formula; case; method; remark; core-level Si 2p3/2 binding energy (from the vacuum level of the adsorbate-free surface, calibrated to one measured line) [eV]; core-level Si 2p3/2 binding-energy shift (relative to the substrate's own line) [eV]
clean β-Si₃N₄(0001) surface; "surface Si atom (bonded to 3 N, and to Ru of the adsorbate; 0.2 Å below the adsorbate-free surface's top heavy atom) beside intact adsorbed RuCp2, coverage 0.67 × 10¹⁴ cm⁻²"; HSE06 ΔSCF on r²SCAN+rVV10 geometries; "its lab check passed, but had no case like this; the surface is metastable, as it has a lower form; partly dissociated, with a bond stretched by over 18%"; 106.45; -0.36